Calculated properties

At the PET-MAD (a learned potential, unrelaxed) level, a-Ti0.50Ge0.50/Ge interface model 4 with S_Ge in plane 1 (site 3, 4 Ge in the first shell) shows a segregation energy from the bulk of -0.602 eV.
At the PET-MAD (a learned potential) level, O2 on O-covered Ta(110) (θO = 1/4 ML) shows a O2 dissociation barrier of 0.00 eV and a O2 dissociative adsorption energy of -11.3 eV.
At the PET-MAD (a learned potential) level, Si hopping along O-Si⁴⁺-O at a Si(001)/SiO2 interface, model A (around 23: Si-O-Si 148° and 139°) shows a formation energy relative to the atom in crystalline Si of 3.72 eV and an energy change in the hop of 0.360 eV.
At the r2SCAN (our DFT code) level, O adsorbed on a Re/Pt/Re(0001) sandwich structure strained by +1% shows a O adsorption energy at 1/4 ML of -3.75 eV, a O adsorption energy from 1/4 to 1/2 ML of -3.72 eV, a O adsorption energy from 1/2 to 1 ML of -3.34 eV and a upright O vibration at 1/4 ML of 516 cm⁻¹.
At the the mean of r2SCAN and BEEF-vdW level, oxygen adsorbed on Zr(0001) after dosing 1 L O2 at 300 K shows an adsorption energy of the last O atoms of -6.04 eV and a mean O adsorption energy of -6.02 eV.
At the LDA (SIESTA, on a learned potential's structure, single-ζ) level, a Σ3(111) grain boundary in Mo with C in hole 1 and C in hole 3 shows a specific resistance of 1.076 fΩ m².
According to DFT (r2SCAN), the Ru (10-14) grain boundary (structure 2) with S at interstitial site 3 has a segregation energy per defect of -2.83 eV, a boundary energy of 0.278 J/m², an excess volume of 0.568 Å and a specific resistance of 0.6032 fΩ m².
At the DFT (r2SCAN) level, a Σ5(310) grain boundary in Mo with S in hole 1 and C for its tight atom shows a segregation energy per defect of -1.83 eV, a boundary energy of -1.90 J/m², an excess volume of 1.42 Å and a specific resistance of 1.644 fΩ m².
At the DFT (r2SCAN) level, Sb for Si in plane 2 (site 1, with 4 Si as neighbours) at a contact of amorphous Y0.33Si0.67 on Si, sample 2 shows a volume added by the dopant of 8.95 Å³, an energy left once the dopant is taken out of 0.00029 eV and a volume change left once the dopant is taken out, in size of 0.15 Å³.
According to a tunnelling model on r2SCAN (VASP, relaxed), the Ga-doped a-Ti0.50(Si,Ge)0.50/Si0.5Ge0.5 contact (wide sample 10, dopant on Si site 1 in plane 1, coordination: 3 Ge + 1 Si) has a log10 of the contact resistivity in Ω cm² of -9.21.
According to PET-MAD (a learned potential, unrelaxed), the tin dopant replacing silicon at film site 5, next to 8 Ti and 1 Si atoms, in sample 2 of an amorphous Ti0.62Si0.38 contact to silicon has a segregation energy from the bulk of 0.673 eV.
At the r2SCAN (VASP, relaxed, k points: 4, spin orbit: False) level, a-Ti0.50Si0.50/Si interface model 11 with Sb_Si in plane 4 (site 1, 4 Si in the first shell) shows a segregation energy from the bulk of 0.12 eV, a shift of the electron barrier of -0.425 eV and a volume added by the dopant of 8.29 Å³.
At the BEEF-vdW (VASP) level, O/Tc(0001) at -3% strain shows a O adsorption energy at 1/4 ML of -3.26 eV, a O adsorption energy from 1/4 to 1/2 ML of -3.03 eV, a change in work function at 1/4 ML of 0.37 eV and a upright O vibration at 1/4 ML of 521 cm⁻¹.
According to CCSD(T) at the basis limit, the pathway for SiHCl insertion into the H3Si-SiH3 bond has an insertion barrier of 22.90 kJ/mol, a reaction energy of -186.19 kJ/mol and a singlet-triplet gap of the attacker of 148.18 kJ/mol.
At the PET-MAD (a learned potential) level, a Σ17(530) Cu GB (variant 2) with C_i in void 2 plus C_Cu at the site of large atomic volume shows a segregation energy per defect of -0.556 eV, a boundary energy of 0.798 J/m² and an excess volume of 0.702 Å.
According to LDA (SIESTA, on a learned potential's structure, single-ζ), a Σ11(332) grain boundary in Cu with P in hole 1 has a specific resistance of 0.3828 fΩ m².
At the PET-MAD (a learned potential) level, B hopping along Si⁰-Si³⁺-O at a rough Si(001)/SiO2 interface (entry 58: Si-Si 2.32 Å, Si-O-Si 168°) shows an energy change in the hop of -0.216 eV and a migration barrier of 2.14 eV.
At the the mean of r2SCAN and BEEF-vdW level, the oxygen left on a one-atom-thick platinum overlayer on the (111) face of iridium by an exposure of 300 L to O2 at 250 K shows an adsorption energy of the last O atoms of -0.636 eV and a mean O adsorption energy of -0.567 eV.
At the kinetic Monte Carlo on PET-MAD (a learned potential) level, oxygen on Al(111), after 10 L of O2 at 450 K shows an oxygen coverage of 0.91 ML.
At the r2SCAN (our DFT code) level, oxygen on a monolayer of Ni on Cu on Co(0001) at +3.6% strain shows a O adsorption energy at 1/4 ML of -3.00 eV, a O adsorption energy from 1/4 to 1/2 ML of -2.02 eV, a O adsorption energy from 1/2 to 1 ML of -0.552 eV and a upright O vibration at 1/4 ML of 478 cm⁻¹.
At the r2SCAN (VASP, on a learned potential's structure, coarse mesh) level, a Σ13(320) iridium grain boundary shows a boundary energy of 1.96 J/m².
According to PET-MAD (a learned potential), a (20-23) grain boundary in Ru with S in hole 1 and C in hole 3 and S for its roomy atom has a segregation energy per defect of -0.966 eV, a boundary energy of -0.0206 J/m² and an excess volume of 1.11 Å.
At the OrbMol (a learned potential, on PBE0 structures) level, the pathway for P(NH2) insertion into the H3Si-GeH3 bond shows an insertion barrier of 13.39 kJ/mol, a reaction energy of -208.19 kJ/mol and a singlet-triplet gap of the attacker of 3.10 kJ/mol.
At the HSE06 (VASP, on a learned potential's structure) level, N migration along the Si⁰-Si²⁺-O path at the Si(001)/SiO2 interface under +0.4% strain (model B, entry 30, Si-Si bond length 2.37 Å, Si-O-Si bond angle 143°) shows an energy change in the hop of 3.90 eV and a migration barrier of 4.96 eV.